Computed values

PBEsol on HSE06 geometries gives the complex formed by a missing O atom and a N dopant on an O site (v_{O}–N_{O}) in monoclinic ZrO₂ (P2₁/c) (charge 0, spin 1/2, on the O site with 4 Zr at a mean 2.21 Å and the O site with 3 Zr at a mean 2.09 Å, about C1 symmetry, nucleus: Zr with 6 O at 2.08 to 2.28 Å and 1 N at 2.21 Å, 6.23 Å from the atom with the most spin) (remark: hardly checked against measurements for such a metal; the orbital term is left out, and may be large; the isotropic part lacks core polarization) an axial hyperfine parameter b of ⁹¹Zr (defined by A∥ = a + 2b) of -0.98 MHz.